{"compound": "a free-standing (001) film of 6 cation layers cut from tetragonal (P42/nmc) HfO2", "system": "indexed on a 3.6 × 3.6 × 5.2 Å cell, with 1 HCl taken up on each face per 25 Å² cell", "method": "LDA on r²SCAN+rVV10 geometries", "remark": "not checked against measurements; the film left that phase as it relaxed, and what it became depends on the search", "surface excess energy per unit area relative to the parent crystal and gaseous HCl at 0 K, averaged over both sides [J/m2]": 0.156, "total energy referenced to the bulk monoclinic (P21/c) crystal and isolated HCl molecules at T = 0 K [meV per cation]": 155.9, "average adsorption energy E_ads per HCl molecule, referenced to the clean slab (negative if favourable) [eV]": -2.526}